Calculated properties

We ran DFT-r2SCAN on the Fᵢ defect in quartz (silica) in P3₂21 (M_tot = 0 μ_B at q = +1, M_tot = 1 μ_B at q = 0, metastable state at q = +1) (remark: the same atoms are lower as another defect; one vibration describes it poorly; one charge would lose its carrier to a band; from an extrapolated curve; such values missed their lab check) and found that its Huang-Rhys parameter for charge state +1, from the relaxed geometry of charge state 0 is 59.

We ran HSE06 (partly with r2SCAN force constants) + T-matrix on the Mn_Hf defect in monoclinic hafnia (-2 charge state with 5 unpaired e⁻) (remark: not checked against measurements; the defect's scattering is probably a little low; a charged defect's resonance can depend on the cell's size; leaves out scattering by the defect's spin or reorientation; the host's anharmonic force constants fit less well than usual) and found that its lowest phonon scattering resonance frequency (sharp or broad) from phase-shift analysis is 4.3 THz.

We ran PBEsol on r2SCAN geometries on Nb on Si's site in NiSi in Pnma (rich limits set by the pure elements or spontaneous vacancies, ignoring other compounds) (remark: not checked against measurements) and found that its Nb impurity formation energy in the Ni-rich limit, referenced to bulk Nb is 0.84 eV and its Nb impurity formation energy in the Si-rich limit, referenced to bulk Nb is 2.02 eV.

When Zn on Si's site in 3C-SiC in F-43m (3C polytype, charge 0, spin 1, about C3v symmetry, nucleus: Si with 4 C at 1.84 to 1.90 Å, 3.74 Å from the atom with the most spin, mean of 3 alike) is calculated with DFT-HSE06 (remark: the isotropic part lacks core polarization), the smallest-magnitude principal value of the ²⁹Si hyperfine tensor is -0.55 MHz, the intermediate-magnitude principal value of the ²⁹Si hyperfine tensor is -0.72 MHz and the ²⁹Si HF tensor principal value A_ii (largest in magnitude) is -2.58 MHz.

When H adsorbed on clean Ru(101̄0), coverage 2.2 nm⁻² (0.92 nm^2 surface supercell) is calculated with RPBE//r2SCAN+rVV10 (remark: its electronic state is in doubt; r2SCAN+rVV10 missed its lab check on level shifts; r2SCAN+rVV10's magnetism here may be an artefact), the electron work function is 4.80 eV and the work-function difference, modified minus unmodified surface is 0.23 eV.

We ran PBEsol on r2SCAN geometries on beryllium diffusion by exchange with a vacancy in tantalum nitride in P6̄m2 (occupying the Ta lattice site, associated with a missing Ta atom) (remark: not checked against measurements; a structure wasn't relaxed in its final electronic state; activation energies built on it missed their lab check) and found that its migration energy along [001] is 2.89 eV, its E_m (3D), upper bound is 3.43 eV and its peak energy of the highest impurity–vacancy exchange step, measured from the most strongly bound impurity–vacancy pair is 2.89 eV.

We ran optB86b-vdW on an antiparallel bilayer of H-WTe2 on GaS in AbbA BaB stacking (sites lettered from the bottom, anions in capitals, strained to a common lattice) (remark: not checked against measurements) and found that its energy of the valence band top measured from the vacuum level above is -4.912 eV and its conduction band minimum relative to the top vacuum level is -3.889 eV.

When O_i point defect near the interface of a-HfO₂ on a-In₃GaZn₂O₈ (a-In₃GaZn₂O₈, distance to interface 2 = 4.3 Å, q = +2: bonds to 2 In + 2 Zn, q = -2: bonds to 3 In + 1 Zn) is calculated with DFT-r2SCAN (remark: one site in one model; a metastable level in HSE06; the glass itself may hold the carrier; includes a wider rearrangement of the stack; not converged with the cell's size; the same calculation in HSE06 missed its lab check), the ε(0/-1) − E_VBM, a-In₃GaZn₂O₈ is 0.58 eV and the ε(-1/-2) − E_VBM, a-In₃GaZn₂O₈ is 0.25 eV.

We ran DFT-r2SCAN on an O atom (bonded to 1 In, 2 Ga and 1 Zn; 3.99 Å from the defect) at an O vacancy (charge +2; the missing O was bonded to 1 In and 2 Ga; nearest metals Ga at 1.9 Å, Ga at 2.3 Å, In at 2.5 Å, In at 3.0 Å and Ga at 3.2 Å) in amorphous 2:3:1 indium-gallium-zinc oxide (remark: such values missed their lab check; a learned potential made the glass) and found that its oxygen-17 quadrupolar coupling C_Q is 1.80 MHz and its electric-field-gradient (EFG) asymmetry η is 0.61.

When the reaction cyclo[CCCCHCHCH]* → CCHCHCHCC* on Si/Ti-terminated C54-TiSi2(131) (axes a < b < c) is calculated with RPBE//rev-vdW-DF2 (remark: not checked against measurements), the reaction energy E_rxn, non-interacting separate adsorbates is 0.07 eV.

When an ordered monolayer of the carboxylic acid C3H6O2 (R-COOH → RCOO* + ½ H2, R = ethyl) on bare Au(111) is calculated with BEEF-vdW on rev-vdW-DF2 geometries (remark: not checked against measurements; without the herringbone reconstruction; a small difference, which magnifies errors), the differential reaction energy per molecule from 3.92 to 4.58 molecules/nm² (negative = favorable) is -0.2 eV and the differential reaction energy per molecule from 4.58 to 5.49 molecules/nm² (negative = favorable) is 1.1 eV.

When gaseous BClBr (name: bromochloroboron) is calculated with binary-encounter-Bethe (BEB) theory on G0W0 levels//ωB97X-D3(BJ) (remark: not checked against measurements), the total electron-impact ionization cross section Q_ion(70 eV) is 9.35 Å², the total electron-impact ionization cross section Q_ion(100 eV) is 8.82 Å², the total electron-impact ionization cross section Q_ion(200 eV) is 6.66 Å², the total electron-impact ionization cross section Q_ion(500 eV) is 3.76 Å² and the total electron-impact ionization cross section Q_ion(1000 eV) is 2.24 Å².

When a Ga atom (bonded to 5 O; 3.87 Å from the defect) at an O vacancy holding two H (charge 0; as two H on metals; the missing O was bonded to 2 In and 2 Ga; nearest metals Ga at 1.6 Å, Ga at 1.9 Å, In at 2.9 Å, In at 3.4 Å and In at 3.5 Å) in amorphous 3:2:1 indium-gallium-zinc oxide is calculated with DFT-r2SCAN (remark: such values missed their lab check; a learned potential made the glass; includes a lasting rearrangement of the glass), the ⁷¹Ga quadrupolar coupling constant C_Q is -17.8 MHz and the electric-field-gradient (EFG) asymmetry η is 0.17.

When the dissociation of adsorbed MoO₂Br₂ into adsorbed MoOBr₂ and O on Al-precovered Mo(321) (5.4 Al atoms per nm²) (cell cross-section 1.11 nm^2) is calculated with r2SCAN+rVV10//rev-vdW-DF2 (remark: the same calculation in rev-vdW-DF2 missed its lab check on clean surfaces' barriers), the apparent activation energy relative to the gas-phase reactant is -5.42 eV and the difference in gas-referenced transition-state energy between the covered and clean surfaces (covered − clean) is 1.54 eV.

When an O atom (bonded to 1 In and 2 Ga at 1.82 to 2.07 Å) in amorphous indium gallium oxide with an atomic In:Ga ratio of 1:2 (quenched structure 8, no defects) is calculated with DFT-r2SCAN (remark: such values missed their lab check; a learned potential made the glass), the oxygen-17 quadrupolar coupling C_Q is 5.56 MHz and the electric-field-gradient (EFG) asymmetry η is 0.23.

When the reactant complex of the gas-phase protolysis Pt(CH3)2Cp(OH) + H2O → Pt(CH3)Cp(OH)2 + CH4 (total electron spin 0) is calculated with ωB97X-D3(BJ), the d(H–C) for the bond formed by the reaction is 4.16 angstrom and the Mayer bond order of the H–C bond formed in the reaction is 0.00.